Q: What does r2SCAN give for a pair made of a Ga substitutional on Si and an As substitutional on Si (GaSi–AsSi) in 4H-silicon carbide (lowest formation energy configuration for each q) (remark: not checked against measurements)?
A: The relaxation volume (charge 0) is 6.2 Å³, the slope of the formation energy with tensile biaxial strain in the (001) plane (charge 0) is -160 meV/%, the slope of the formation energy with tensile strain under uniaxial stress along [100] (charge 0, minimum over orientations) is -66 meV/% and the slope of the formation energy with tensile strain under uniaxial stress along [100] (charge 0, maximum over orientations) is -63 meV/%.